Calculated properties

According to r2SCAN meta-GGA, BiCeMg$_{2}$Mo$_{6}$O$_{24}$ (P2$_{1}$) has an atomic volume of 18.2 Å³ per atom.

According to HSE06 hybrid DFT, Hf5Pt2Cu3In3Pb2 (Cm) has a theoretical E$_{g}$ (direct) of 0.50 eV and a theoretical electronic band gap E$_{g}$ with SOC included of 0.25 eV.